optB88-vdW//rev-vdW-DF2 run on the reaction SiH2Cl2* → SiH2Cl* + Cl* on Si-terminated NiSi2(111) precovered with 5.2 CH2CHCH2 per nm², 1.15 nm² cell (remark: the same calculation in rev-vdW-DF2 missed its lab check on clean surfaces' barriers; the surface itself rearranges; the layer has a lower arrangement that the search missed; the layer rearranges into a higher form than its reference, and a lower one may exist; the search may have missed a lower arrangement of the layer; the barrier may be too low, as DFT didn't follow the whole path) finished: activation barrier relative to the adsorbed reactant = 1.70 eV, reverse activation barrier from the separately adsorbed products = 2.05 eV
HSE06 ΔSCF on r2SCAN geometries run on In-Ga-Zn oxide (amorphous, 2:1:3 metal atomic ratio), In atom (with a share of the trapped electrons; neighbours O at 2.14, 2.21, 2.33 and 2.36 Å; nearest metal Ga at 2.86 Å; 1.87 Å from the defect) at an O vacancy holding one H (charge -1; as H on metal; the missing O was bonded to 2 In and 1 Ga; nearest metals In at 1.9 Å, Ga at 1.9 Å, In at 2.4 Å, Zn at 2.6 Å and Zn at 3.3 Å) (remark: not checked against measurements; a learned potential made the glass; it may ionize in a larger cell; metals trap two of the electrons, and in HSE06 such forms are almost never as stable as charge +1; without the cell's charged background, about 0.2 eV higher per unit of positive charge) finished: In 3d core-level shift (CLS) from the mean In binding energy in the pristine film = -0.44 eV
binary-encounter-Bethe (BEB) theory on G0W0 levels//ωB97X-D3(BJ) run on gaseous Si(CH2Ph)(OMe)3, name: (benzyl)trimethoxysilane (remark: not checked against measurements) finished: electron-impact ionisation rate coefficient for Maxwellian electrons at kT = 2 eV = 8.8e-16 m³/s, electron-impact ionisation rate coefficient for Maxwellian electrons at kT = 3 eV = 6.8e-15 m³/s, electron-impact ionisation rate coefficient for Maxwellian electrons at kT = 5 eV = 4.3e-14 m³/s, electron-impact ionisation rate coefficient for Maxwellian electrons at kT = 10 eV = 2.3e-13 m³/s
transition-state theory on rev-vdW-DF2 run on H₁/h-BN monolayer (single adatom) (remark: the same calculation in r2SCAN+rVV10 missed its lab check on barriers; the prefactor is assumed, and may be tenfold off) finished: rate constant k_hop(25 °C) per path, easiest direction = 6.8e+10 s⁻¹, rate constant k_hop(100 °C) per path, easiest direction = 2.1e+11 s⁻¹
RPBE//rev-vdW-DF2 run on H2 adsorbed on Rh(111) precovered with 2.5 Me-amd per nm², 1.57 nm² cell, Me-amd: N,N'-dimethylacetamidinate (remark: the same calculation in rev-vdW-DF2 missed its lab check on clean surfaces; it may split as it lands) finished: ΔE_ads (negative for stable adsorption) = -0.03 eV
r2SCAN+rVV10 run on GaN in the NaCl (B1) structure containing 12.5% lithium and 25% hafnium on the metal sites, stress-free, one quasi-random Ga30Hf12Li6N48 cell finished: effective coordination number of nitrogen = 5.0, average bond distance of N to its bonded neighbors = 2.109 angstrom
HSE06 run on α-quartz SiO₂, Ge dopant on a Si site paired with a Mg dopant on a Si site, charge -1, spin 1/2, about C1 symmetry, nucleus: O with 1 Si at 1.61 Å and 1 Ge at 1.74 Å, 2.86 Å from the atom with the most spin (remark: HSE06, which gave the structure, may spread the hole too far) finished: ¹⁷O principal hyperfine coupling constant (smallest in magnitude) = 4.25 MHz, ¹⁷O principal hyperfine coupling constant (middle by magnitude) = 4.36 MHz, principal component of A(¹⁷O) with the largest absolute value = -8.82 MHz, core-polarization contribution to the ¹⁷O isotropic hyperfine coupling constant = 3.48 MHz
LAK on r2SCAN geometries run on amorphous In-Zn oxide (In:Zn = 1:1), In atom (bonded to 6 O at 2.08 to 2.47 Å), defect-free, quenched sample 5 (remark: such values missed their lab check, which had only other elements; a learned potential made the glass) finished: C_Q(¹¹⁵In) = 231 MHz
ωB97M-V/SMD//B3LYP-D4 run on F⁻-induced Si–N bond scission in the SiCN model cluster SiF₃-N(CH₃)₂ in water, 3 further explicit waters, etchant at 1 mol/L, associative path (remark: this method missed its lab check) finished: electronic energy ΔE of the prereaction complex referenced to the free reactants = -22.7 kJ mol⁻¹, electronic energy of transition state 1 (silicon–fluorine bond formation) referenced to the infinitely separated reactants = -24.4 kJ mol⁻¹, electronic energy change from the separated reactants to the first intermediate (adduct) = -85.5 kJ mol⁻¹, ΔEel(TS2, Si–O formation) vs. separated reactants = -61.5 kJ mol⁻¹, ΔEel(separated reactants → adduct IM2) = -72.6 kJ mol⁻¹, E_rel of TS3 (3 H transfers, electronic energy, zero at isolated reactants) = -67.5 kJ mol⁻¹
r2SCAN with semicore states run on amorphous In-Ga-Zn oxide (In:Ga:Zn = 2:1:2), O atom (bonded to 2 In, 1 Ga and 1 Zn at 1.85 to 2.56 Å), defect-free, quenched sample 7 (remark: such values missed their lab check; a learned potential made the glass) finished: ¹⁷O C_Q = 3.42 MHz
r2SCAN+rVV10 on rescaled r2SCAN geometries run on IrSi in Pnma, Cl trapped at a vacancy of Si, Cl next to 6 Ir and 2 Si (remark: not checked against measurements; the small cell strains the interstitial, raising its energy) finished: Eb of interstitial Cl to the vacancy (no ZPE, Eb > 0 for attraction) = 4.70 eV, Cl–vacancy binding energy (relative to interstitial Cl, positive for attraction, with r2SCAN ZPE correction) = 4.73 eV
transition-state theory on PBE0-D3(BJ) on r2SCAN+rVV10 geometries run on amorphous La2Si2O7, one N2 molecule (remark: not checked against measurements; a learned potential made the glass; uncertain by an order of magnitude or more; a real film may be far more permeable; in some cells a lower path may be missing, or what the saddle joins is unconfirmed, or the top is approximate, as no saddle converged, or the barrier is only a lower bound for its path, or one of the path's saddles is unconfirmed, so the barrier may be too low) finished: log10 P (P in mol m⁻¹ s⁻¹ Pa⁻¹, dilute gas, 25 °C, median of 5 cells) = -57.4, log10 P (P in mol m⁻¹ s⁻¹ Pa⁻¹, dilute gas, 200 °C, median of 5 cells) = -41.9, log10 P (P in mol m⁻¹ s⁻¹ Pa⁻¹, dilute gas, 400 °C, median of 5 cells) = -34.0, log10 P (P in mol m⁻¹ s⁻¹ Pa⁻¹, dilute gas, 900 °C, median of 5 cells) = -26.0